MAX-phase GaNb2C, Ga-site As (As_Ga), sublattice concentration 1/8 | rMS-RPBEl (remark: doubtful: it includes the strain energy of another functional's geometry) | ΔE_sub 0.11 eV
Ga7P4As3 (Cm), Ga-site Hg (Hg_Ga) (site 7 of 7), sublattice concentration 1/14 | HSE06 hybrid DFT | ΔE_sub 2.15 eV